{"formula": "the reaction Rh(cyclo[CCHCHCHCH])(cod)* → Rh(cod)* + cyclo[CCHCHCHCH]* on Rh(100)", "case": "cod: 1,5-cyclooctadiene", "xc": "harmonic transition-state theory on r2SCAN+rVV10//rev-vdW-DF2", "remark": "the same calculation in rev-vdW-DF2 missed its lab check on barriers; an adsorbate's ring lies on the surface, and has nearly left its metal", "log10(k1/s⁻¹), forward step, T = 200 °C": 5.0, "log10(k1/s⁻¹), forward step, T = 300 °C": 6.4, "log10(k1/s⁻¹), forward step, T = 400 °C": 7.4}